{"compound": "gaseous Rh(MeCp)(cod)", "system": "name: (1,5-cyclooctadiene)(methylcyclopentadienyl)rhodium", "method": "binary-encounter-Bethe (BEB) theory on G0W0 levels//ωB97X-D3(BJ)", "remark": "not checked against measurements", "total electron-impact ionization cross section Q_ion(8 eV) [Å²]": 0.278, "total electron-impact ionization cross section Q_ion(10 eV) [Å²]": 1.97, "total electron-impact ionization cross section Q_ion(12 eV) [Å²]": 4.44, "total electron-impact ionization cross section Q_ion(15 eV) [Å²]": 9.72, "total electron-impact ionization cross section Q_ion(20 eV) [Å²]": 19.5, "total electron-impact ionization cross section Q_ion(30 eV) [Å²]": 33.1}
{"compound": "gaseous MoCl(NCMe)2", "system": "name: bis(acetonitrile)chloromolybdenum", "method": "binary-encounter-Bethe (BEB) theory on Hartree-Fock orbitals with an ωB97M-V threshold", "remark": "not checked against measurements", "total electron-impact ionization cross section Q_ion(8 eV) [Å²]": 0.0272, "total electron-impact ionization cross section Q_ion(10 eV) [Å²]": 0.237, "total electron-impact ionization cross section Q_ion(12 eV) [Å²]": 0.836, "total electron-impact ionization cross section Q_ion(15 eV) [Å²]": 2.56, "total electron-impact ionization cross section Q_ion(20 eV) [Å²]": 6.57, "total electron-impact ionization cross section Q_ion(30 eV) [Å²]": 12.7}
{"compound": "gaseous TaI4", "system": "name: tantalum tetraiodide", "method": "binary-encounter-Bethe (BEB) theory on G0W0 levels//ωB97X-D3(BJ)", "remark": "not checked against measurements", "total electron-impact ionization cross section Q_ion(8 eV) [Å²]": 0.187, "total electron-impact ionization cross section Q_ion(10 eV) [Å²]": 0.688, "total electron-impact ionization cross section Q_ion(12 eV) [Å²]": 3.42, "total electron-impact ionization cross section Q_ion(15 eV) [Å²]": 9.17, "total electron-impact ionization cross section Q_ion(20 eV) [Å²]": 16.2, "total electron-impact ionization cross section Q_ion(30 eV) [Å²]": 23.8}
{"compound": "gaseous CuCp(PMe3)", "system": "name: (cyclopentadienyl)(trimethylphosphine)copper", "method": "binary-encounter-Bethe (BEB) theory on G0W0 levels//ωB97X-D3(BJ)", "remark": "not checked against measurements", "total electron-impact ionization cross section Q_ion(8 eV) [Å²]": 0.336, "total electron-impact ionization cross section Q_ion(10 eV) [Å²]": 1.24, "total electron-impact ionization cross section Q_ion(12 eV) [Å²]": 2.33, "total electron-impact ionization cross section Q_ion(15 eV) [Å²]": 5.16, "total electron-impact ionization cross section Q_ion(20 eV) [Å²]": 11.2, "total electron-impact ionization cross section Q_ion(30 eV) [Å²]": 20.1}
{"compound": "gaseous Rh(MeCp)2", "system": "name: bis(methylcyclopentadienyl)rhodium", "method": "binary-encounter-Bethe (BEB) theory on G0W0 levels//ωB97X-D3(BJ)", "remark": "not checked against measurements", "total electron-impact ionization cross section Q_ion(8 eV) [Å²]": 0.707, "total electron-impact ionization cross section Q_ion(10 eV) [Å²]": 2.56, "total electron-impact ionization cross section Q_ion(12 eV) [Å²]": 4.78, "total electron-impact ionization cross section Q_ion(15 eV) [Å²]": 9.20, "total electron-impact ionization cross section Q_ion(20 eV) [Å²]": 17.4, "total electron-impact ionization cross section Q_ion(30 eV) [Å²]": 28.8}
{"compound": "gaseous HfCl2(NMe2)", "system": "name: dichloro(dimethylamido)hafnium", "method": "binary-encounter-Bethe (BEB) theory on G0W0 levels//ωB97X-D3(BJ)", "remark": "not checked against measurements", "total electron-impact ionization cross section Q_ion(8 eV) [Å²]": 0.174, "total electron-impact ionization cross section Q_ion(10 eV) [Å²]": 0.619, "total electron-impact ionization cross section Q_ion(12 eV) [Å²]": 1.27, "total electron-impact ionization cross section Q_ion(15 eV) [Å²]": 3.84, "total electron-impact ionization cross section Q_ion(20 eV) [Å²]": 8.48, "total electron-impact ionization cross section Q_ion(30 eV) [Å²]": 14.6}
{"compound": "gaseous SbO", "system": "name: antimony monoxide", "method": "binary-encounter-Bethe (BEB) theory on G0W0 levels//ωB97X-D3(BJ)", "remark": "not checked against measurements", "total electron-impact ionization cross section Q_ion(8 eV) [Å²]": 0.00427, "total electron-impact ionization cross section Q_ion(10 eV) [Å²]": 0.282, "total electron-impact ionization cross section Q_ion(12 eV) [Å²]": 0.688, "total electron-impact ionization cross section Q_ion(15 eV) [Å²]": 1.70, "total electron-impact ionization cross section Q_ion(20 eV) [Å²]": 3.15, "total electron-impact ionization cross section Q_ion(30 eV) [Å²]": 4.95}
{"compound": "gaseous Ge(NH2)(dmamp)", "system": "name: amido(1-dimethylamino-2-methyl-2-propoxo)germanium", "method": "binary-encounter-Bethe (BEB) theory on G0W0 levels//ωB97X-D3(BJ)", "remark": "not checked against measurements", "total electron-impact ionization cross section Q_ion(8 eV) [Å²]": 0.0568, "total electron-impact ionization cross section Q_ion(10 eV) [Å²]": 0.687, "total electron-impact ionization cross section Q_ion(12 eV) [Å²]": 1.90, "total electron-impact ionization cross section Q_ion(15 eV) [Å²]": 4.61, "total electron-impact ionization cross section Q_ion(20 eV) [Å²]": 10.7, "total electron-impact ionization cross section Q_ion(30 eV) [Å²]": 19.6}
{"compound": "gaseous Mn(CO)4", "system": "name: tetracarbonylmanganese", "method": "binary-encounter-Bethe (BEB) theory on G0W0 levels//ωB97X-D3(BJ)", "remark": "not checked against measurements; a ground state's spin is unsure", "total electron-impact ionization cross section Q_ion(8 eV) [Å²]": 0.129, "total electron-impact ionization cross section Q_ion(10 eV) [Å²]": 0.732, "total electron-impact ionization cross section Q_ion(12 eV) [Å²]": 1.33, "total electron-impact ionization cross section Q_ion(15 eV) [Å²]": 2.17, "total electron-impact ionization cross section Q_ion(20 eV) [Å²]": 4.91, "total electron-impact ionization cross section Q_ion(30 eV) [Å²]": 9.87}
{"compound": "gaseous RhMe(CO)", "system": "name: carbonyl(methyl)rhodium", "method": "binary-encounter-Bethe (BEB) theory on G0W0 levels//ωB97X-D3(BJ)", "remark": "not checked against measurements", "total electron-impact ionization cross section Q_ion(8 eV) [Å²]": 0.0508, "total electron-impact ionization cross section Q_ion(10 eV) [Å²]": 0.748, "total electron-impact ionization cross section Q_ion(12 eV) [Å²]": 1.78, "total electron-impact ionization cross section Q_ion(15 eV) [Å²]": 3.35, "total electron-impact ionization cross section Q_ion(20 eV) [Å²]": 6.25, "total electron-impact ionization cross section Q_ion(30 eV) [Å²]": 10.2}
{"compound": "gaseous LaCl", "system": "name: lanthanum monochloride", "method": "binary-encounter-Bethe (BEB) theory on G0W0 levels//ωB97X-D3(BJ)", "remark": "not checked against measurements; a ground state's spin is unsure; spin-contaminated", "total electron-impact ionization cross section Q_ion(8 eV) [Å²]": 2.01, "total electron-impact ionization cross section Q_ion(10 eV) [Å²]": 3.45, "total electron-impact ionization cross section Q_ion(12 eV) [Å²]": 4.68, "total electron-impact ionization cross section Q_ion(15 eV) [Å²]": 6.70, "total electron-impact ionization cross section Q_ion(20 eV) [Å²]": 8.86, "total electron-impact ionization cross section Q_ion(30 eV) [Å²]": 10.9}
{"compound": "gaseous Co(EtCp)", "system": "name: (ethylcyclopentadienyl)cobalt", "method": "binary-encounter-Bethe (BEB) theory on G0W0 levels//ωB97X-D3(BJ)", "remark": "not checked against measurements", "total electron-impact ionization cross section Q_ion(8 eV) [Å²]": 0.299, "total electron-impact ionization cross section Q_ion(10 eV) [Å²]": 1.23, "total electron-impact ionization cross section Q_ion(12 eV) [Å²]": 2.27, "total electron-impact ionization cross section Q_ion(15 eV) [Å²]": 4.78, "total electron-impact ionization cross section Q_ion(20 eV) [Å²]": 9.46, "total electron-impact ionization cross section Q_ion(30 eV) [Å²]": 16.3}